- amorphous In-Zn oxide (In:Zn = 2:1), O atom (neighbours Zn at 2.02 Å (which has 4 O), In at 2.17 Å (5 O), In at 2.20 Å (5 O), In at 2.43 Å (6 O)), defect-free, quenched sample 4, 1 eV broadening, energy scale calibrated to ZnO's measured peak: LAK with a full core hole on r2SCAN geometries (remark: not checked against measurements; a learned potential made the glass) absolute height of the 1st of 2 peaks in the oxygen K-edge absorption spectrum 1.08 Mb, peak absorption cross section at the oxygen K edge (2nd peak out of 2) 0.82 Mb
- amorphous 2:2:1 indium-gallium-zinc oxide, O atom (neighbours Ga at 1.95 Å (which has 5 O), Ga at 2.05 Å (5 O), In at 2.19 Å (5 O), In at 2.29 Å (6 O)), no defects, quench #7, broadening = 1 eV, energy calibrated to expt. ZnO peak: r2SCAN with half a core hole (remark: not checked against measurements; a learned potential made the glass) absolute height of the 1st of 3 peaks in the oxygen K-edge absorption spectrum 1.34 Mb, peak absorption cross section at the oxygen K edge (2nd peak out of 3) 0.88 Mb, oxygen K-edge X-ray absorption cross section at peak 3 of 3 0.77 Mb
- amorphous In-Ga oxide (In:Ga = 1:2), O atom (of a hydroxyl; neighbours Ga at 1.87 Å (which has 4 O), Ga at 1.96 Å (6 O); H at 0.976 Å; 0.98 Å from the defect) at interstitial H (charge +1; as a hydroxyl; nearest metals Ga at 2.4 Å, Ga at 2.5 Å, In at 3.0 Å, Ga at 3.2 Å and Ga at 3.3 Å), 1 eV broadening, energy scale calibrated to ZnO's measured peak: r2SCAN with half a core hole (remark: not checked against measurements; a learned potential made the glass; includes a lasting rearrangement of the glass) absolute height of the 1st of 2 peaks in the oxygen K-edge absorption spectrum 0.87 Mb, peak absorption cross section at the oxygen K edge (2nd peak out of 2) 1.63 Mb
- amorphous Ga-Zn oxide (Ga:Zn = 5:1), O atom (of a hydroxyl; neighbours Ga at 1.88 Å (which has 4 O), Ga at 1.91 Å (5 O); H at 0.997 Å; 1.0 Å from the defect) at interstitial H (charge +1; as a hydroxyl; nearest metals Ga at 2.5 Å, Ga at 2.6 Å, Ga at 2.6 Å, Ga at 2.7 Å and Ga at 3.3 Å), 1 eV broadening, energy scale calibrated to ZnO's measured peak: LAK with a full core hole on r2SCAN geometries (remark: not checked against measurements; a learned potential made the glass; includes a lasting rearrangement of the glass) absolute height of the 1st of 2 peaks in the oxygen K-edge absorption spectrum 0.77 Mb, peak absorption cross section at the oxygen K edge (2nd peak out of 2) 1.37 Mb
- amorphous In-Ga-Zn oxide (In:Ga:Zn = 2:1:3), O atom (neighbours Zn at 1.92 Å (which has 4 O), In at 2.04 Å (5 O), In at 2.06 Å (6 O)), defect-free, quenched sample 1, 1 eV broadening, energy scale calibrated to ZnO's measured peak: r2SCAN with a full core hole (remark: not checked against measurements; a learned potential made the glass) absolute height of the 1st of 3 peaks in the oxygen K-edge absorption spectrum 0.66 Mb, peak absorption cross section at the oxygen K edge (2nd peak out of 3) 0.65 Mb, oxygen K-edge X-ray absorption cross section at peak 3 of 3 0.95 Mb
- amorphous indium-zinc oxide (1:2 In:Zn), O atom (of a hydroxyl; neighbours Zn at 1.95 Å (which has 4 O), Zn at 1.99 Å (4 O), Zn at 2.04 Å (4 O); H at 1.030 Å; 1.03 Å from the defect) at interstitial H (charge +1; as a hydroxyl; nearest metals Zn at 2.4 Å, Zn at 2.6 Å, Zn at 2.6 Å, Zn at 2.6 Å and Zn at 2.7 Å), broadening of 1 eV, energy axis shifted so the ZnO peak matches experiment: r2SCAN with a full core hole (remark: not checked against measurements; a learned potential made the glass; the structure isn't a minimum in HSE06) absolute height of the 1st of 3 peaks in the oxygen K-edge absorption spectrum 0.93 Mb, peak absorption cross section at the oxygen K edge (2nd peak out of 3) 1.38 Mb, oxygen K-edge X-ray absorption cross section at peak 3 of 3 0.58 Mb
- amorphous 3:2:1 indium-gallium-zinc oxide, O atom (neighbours Ga at 1.82 Å (which has 4 O), Zn at 2.05 Å (4 O), Zn at 2.12 Å (5 O), In at 2.18 Å (5 O); 2.57 Å from the defect) at an O vacancy (charge 0; the missing O was bonded to 2 In and 1 Ga; nearest metals In at 1.7 Å, In at 1.8 Å, Ga at 2.4 Å, In at 3.0 Å and Ga at 3.4 Å), broadening of 1 eV, energy axis shifted so the ZnO peak matches experiment: r2SCAN with a full core hole (remark: not checked against measurements; a learned potential made the glass) O K-edge XANES peak cross-section (only peak) 1.07 Mb
- amorphous InGaZnO4 of low density (5.24 g/cm³), O atom (neighbours Ga at 1.95 Å (which has 5 O), In at 2.07 Å (5 O), In at 2.07 Å (6 O)), defect-free, quenched sample 6, 1 eV broadening, energy scale calibrated to ZnO's measured peak: r2SCAN with half a core hole (remark: not checked against measurements; a learned potential made the glass) absolute height of the 1st of 4 peaks in the oxygen K-edge absorption spectrum 0.90 Mb, peak absorption cross section at the oxygen K edge (2nd peak out of 4) 0.82 Mb, oxygen K-edge X-ray absorption cross section at peak 3 of 4 0.77 Mb, O K-edge absorption cross section at the 4th of 4 peaks 0.83 Mb
- amorphous indium-zinc oxide (1:1 In:Zn), O atom (neighbours In at 2.07 Å (which has 5 O), In at 2.21 Å (6 O), In at 2.26 Å (6 O), In at 2.51 Å (5 O); 2.67 Å from the defect) at an O vacancy (charge 0; the missing O was bonded to 4 In; nearest metals In at 1.4 Å, In at 2.0 Å, In at 2.4 Å, In at 2.5 Å and Zn at 3.3 Å), broadening of 1 eV, energy axis shifted so the ZnO peak matches experiment: r2SCAN with half a core hole (remark: not checked against measurements; a learned potential made the glass) absolute height of the 1st of 3 peaks in the oxygen K-edge absorption spectrum 0.88 Mb, peak absorption cross section at the oxygen K edge (2nd peak out of 3) 0.98 Mb, oxygen K-edge X-ray absorption cross section at peak 3 of 3 0.45 Mb
- amorphous gallium-zinc oxide (2:1 Ga:Zn), O atom (neighbours Ga at 1.83 Å (which has 4 O), Ga at 1.87 Å (4 O), Zn at 2.00 Å (4 O)), no defects, quench #5, broadening = 1 eV, energy calibrated to expt. ZnO peak: r2SCAN with a full core hole (remark: not checked against measurements; a learned potential made the glass) absolute height of the 1st of 4 peaks in the oxygen K-edge absorption spectrum 1.13 Mb, peak absorption cross section at the oxygen K edge (2nd peak out of 4) 1.06 Mb, oxygen K-edge X-ray absorption cross section at peak 3 of 4 0.48 Mb, O K-edge absorption cross section at the 4th of 4 peaks 0.36 Mb
- amorphous Ga2O3, O atom (neighbours Ga at 1.83 Å (which has 4 O), Ga at 1.92 Å (4 O), Ga at 1.98 Å (5 O); 1.82 Å from the defect) at an O vacancy (charge +2; the missing O was bonded to 3 Ga; nearest metals Ga at 2.0 Å, Ga at 2.2 Å, Ga at 2.6 Å, Ga at 3.1 Å and Ga at 3.4 Å), 1 eV broadening, energy scale calibrated to ZnO's measured peak: r2SCAN with half a core hole (remark: not checked against measurements; a learned potential made the glass) absolute height of the 1st of 3 peaks in the oxygen K-edge absorption spectrum 1.09 Mb, peak absorption cross section at the oxygen K edge (2nd peak out of 3) 1.03 Mb, oxygen K-edge X-ray absorption cross section at peak 3 of 3 0.50 Mb
- amorphous 5:1:6 indium-gallium-zinc oxide, O atom (neighbours Ga at 1.86 Å (which has 4 O), In at 2.13 Å (4 O), In at 2.19 Å (5 O); 1.49 Å from the defect) at an O vacancy (charge +2; the missing O was bonded to 2 In and 1 Ga; nearest metals Ga at 1.8 Å, In at 2.4 Å, In at 2.6 Å, Zn at 3.2 Å and In at 3.5 Å), broadening of 1 eV, energy axis shifted so the ZnO peak matches experiment: r2SCAN with half a core hole (remark: not checked against measurements; a learned potential made the glass) absolute height of the 1st of 2 peaks in the oxygen K-edge absorption spectrum 1.28 Mb, peak absorption cross section at the oxygen K edge (2nd peak out of 2) 0.47 Mb
- amorphous indium-gallium oxide (2:1 In:Ga), O atom (neighbours In at 2.10 Å (which has 6 O), In at 2.12 Å (5 O), In at 2.21 Å (6 O), Ga at 2.29 Å (5 O)), no defects, quench #5, broadening = 1 eV, energy calibrated to expt. ZnO peak: LAK with a full core hole on r2SCAN geometries (remark: not checked against measurements; a learned potential made the glass) absolute height of the 1st of 4 peaks in the oxygen K-edge absorption spectrum 1.15 Mb, peak absorption cross section at the oxygen K edge (2nd peak out of 4) 0.63 Mb, oxygen K-edge X-ray absorption cross section at peak 3 of 4 0.69 Mb, O K-edge absorption cross section at the 4th of 4 peaks 0.54 Mb
- amorphous 1:4:1 indium-gallium-zinc oxide, O atom (neighbours Ga at 1.85 Å (which has 4 O), Ga at 2.01 Å (5 O), In at 2.04 Å (6 O)), no defects, quench #7, broadening = 1 eV, energy calibrated to expt. ZnO peak: r2SCAN with half a core hole (remark: not checked against measurements; a learned potential made the glass) absolute height of the 1st of 2 peaks in the oxygen K-edge absorption spectrum 0.92 Mb, peak absorption cross section at the oxygen K edge (2nd peak out of 2) 1.07 Mb
- amorphous In-Ga oxide (In:Ga = 1:5), O atom (neighbours Ga at 1.87 Å (which has 4 O), Ga at 1.88 Å (4 O), Ga at 1.97 Å (4 O); 1.99 Å from the defect) at an O vacancy (charge +2; the missing O was bonded to 1 In and 2 Ga; nearest metals Ga at 2.1 Å, Ga at 2.3 Å, In at 2.4 Å, Ga at 3.1 Å and Ga at 3.2 Å), 1 eV broadening, energy scale calibrated to ZnO's measured peak: LAK with a full core hole on r2SCAN geometries (remark: not checked against measurements; a learned potential made the glass; includes a lasting rearrangement of the glass) absolute height of the 1st of 2 peaks in the oxygen K-edge absorption spectrum 1.47 Mb, peak absorption cross section at the oxygen K edge (2nd peak out of 2) 0.78 Mb
- amorphous 1:2:1 indium-gallium-zinc oxide, O atom (neighbours Ga at 1.85 Å (which has 4 O), Zn at 1.88 Å (4 O), In at 2.09 Å (5 O)), defect-free, quenched sample 8, rearranged to a lower-energy structure, broadened by 1 eV, energy axis aligned to the experimental ZnO peak: r2SCAN with a full core hole (remark: not checked against measurements; a learned potential made the glass) absolute height of the 1st of 4 peaks in the oxygen K-edge absorption spectrum 1.13 Mb, peak absorption cross section at the oxygen K edge (2nd peak out of 4) 0.87 Mb, oxygen K-edge X-ray absorption cross section at peak 3 of 4 0.57 Mb, O K-edge absorption cross section at the 4th of 4 peaks 0.39 Mb